Simulation summary

| Compound | System | Functional | Remark | a-axis soft-mode frequency [1/cm] | Frequency of the soft mode polarized along b [1/cm] | Soft-mode frequency along the c axis [1/cm] | Fraction of the a-axis ionic permittivity due to the soft mode | Soft-mode fraction of the ionic dielectric constant along b | Relative weight of the soft mode in the phonon part of the permittivity (E ∥ c) |
|---|---|---|---|---|---|---|---|---|---|
| anatase TiO2 | (100) film at -3% biaxial strain, space group Imma, the ideal anatase cell's axes | GGA-PBEsol | the same calculation in r2SCAN+rVV10 missed its lab check; its symmetry isn't settled; r2SCAN+rVV10 missed a lab check of how strain shifts anatase's soft mode | 145 | 286 | 365 | 0.93 | 0.58 | 0.98 |